Within r²SCAN, Y6C2NTe3 in C2/m, monoclinic is found to have a heat of formation of -1.31 eV per atom.

Within GGA-PBEsol, Cr5NiS8 in P-1, triclinic (remark: not the ground state) is found to have a heat of formation of -0.67 eV per atom.

Sr3Au2Sn4 in C2/m, monoclinic was studied in HSE, where its heat of formation equals -0.65 eV per atom.

Zr3NbTa2Au4 in Amm2, orthorhombic was studied in r²SCAN, where its heat of formation equals -0.33 eV per atom.

Within r2SCAN+SOC, Ba4Zn2In in R-3m (remark: doubtful: it includes the strain energy of another functional's geometry) is found to have a heat of formation of -0.23 eV per atom.

Within r2SCAN+rVV10, HfTiMo2N4 in C2/m, monoclinic is found to have a heat of formation of -1.11 eV per atom.

Within BLYP, TiIr2Ga in I4/mmm (remark: doubtful: it includes the strain energy of another functional's geometry) is found to have a heat of formation of -0.70 eV per atom.

InGa2B2Sb5 in R3m was studied in MACE-MPA-0 (machine-learned potential), where its heat of formation equals 0.24 eV per atom.

YZr3C2S2 in P3m1, trigonal was studied in GGA-PBEsol, where its heat of formation equals -1.44 eV per atom.

Li2IrI6 in P-31m, trigonal was studied in LAK (remark: doubtful: it includes the strain energy of another functional's geometry), where its heat of formation equals -0.82 eV per atom.

AtCl3 in Cmc21 was studied in r2SCAN+D3(BJ) (remark: doubtful: it relaxed to a cell whose proportions differ from the given one's by over 8%), where its heat of formation equals -0.56 eV per atom.

Within r²SCAN, Ta4NbW11 in P-4m2 is found to have a heat of formation of -0.09 eV per atom.

Within MACE-MPA-0 (machine-learned potential), NaLi3S4 in C222, orthorhombic is found to have a heat of formation of -0.87 eV per atom.

Within GGA-PBEsol, Ir6Al2B in Fm-3m, cubic is found to have a heat of formation of -0.39 eV per atom.

NaAg3S2 in Fd-3m, cubic was studied in GGA-PBEsol, where its heat of formation equals -0.35 eV per atom.

LiCu2TaS4 in P-42m, tetragonal was studied in WC, where its heat of formation equals -0.81 eV per atom.

Y3CBi in P4/mbm, tetragonal was studied in OFR2 (remark: doubtful: it includes the strain energy of another functional's geometry), where its heat of formation equals -0.70 eV per atom.

Within r²SCAN, RuCoNi in I4mm is found to have a heat of formation of 0.17 eV per atom.

9R-barium ruthenate in R-3m, rhombohedral was studied in MS1 (remark: doubtful: it includes the strain energy of another functional's geometry), where its heat of formation equals -1.92 eV per atom.

Within r2SCAN-L, Ba3In2Ge4 in C2/m, monoclinic (remark: doubtful: it includes the strain energy of another functional's geometry) is found to have a heat of formation of -0.57 eV per atom.

Within rVV10, AsP3Te6 in Cm, monoclinic is found to have a heat of formation of 0.13 eV per atom.

Within GGA-PBEsol, Zr5GaCdIn in Ima2 is found to have a heat of formation of -0.33 eV per atom.

Within r²SCAN, Y4SeS7 in P1, triclinic is found to have a heat of formation of -2.00 eV per atom.

AlGaPbBr6 in R3 was studied in r2SCAN+D3(BJ), where its heat of formation equals -1.20 eV per atom.

Mg3Ag2Ga9 in C2/m, monoclinic was studied in r²SCAN, where its heat of formation equals -0.06 eV per atom.

Within GGA-PBEsol, TiTeSe4O12 in P-1 is found to have a heat of formation of -1.23 eV per atom.

Within GGA-PBEsol, BaCaIrGa in R3m, rhombohedral is found to have a heat of formation of -0.41 eV per atom.

copper cadmium germanium sulfide in I-42m, tetragonal was studied in GGA-PBEsol, where its heat of formation equals -0.45 eV per atom.

Within HSE, Sc4Cu5Ag in Amm2, orthorhombic is found to have a heat of formation of -0.24 eV per atom.

Au2SnBi2 in P21/m, monoclinic was studied in optB86b-vdW (remark: doubtful: it includes the strain energy of another functional's geometry), where its heat of formation equals -0.03 eV per atom.

Within HSE, CdSb2 in P-3m1 (remark: doubtful: it includes the strain energy of another functional's geometry) is found to have a heat of formation of 0.08 eV per atom.

Within WC, K2Sc2TeSeS2 in Cm is found to have a heat of formation of -1.73 eV per atom.